Formula; Symmetry; Case; Theory; Result
MnFeCo3Ni3 intermetallic; P4mm, no. 99; Pd replacing Ni (next to 4 Co, 4 Fe and 4 Ni), with 8.33% palladium; PBEsol; "density of electronic states g(E) within roughly 0.4 eV on either side of the Fermi level 1.241 states/eV per atom; DOS spin polarization near E_F -3.81 %; total spin moment per cell 43.21 μ_B; max. atomic spin moment m_s 2.694 μ_B"
Au3AgAs4O12; C2, no. 5; -; PBE; "mean Ag–neighbor distance (2 nearest neighbors) 2.217 angstrom; mean Au–neighbor distance (2 nearest neighbors) 2.021 angstrom"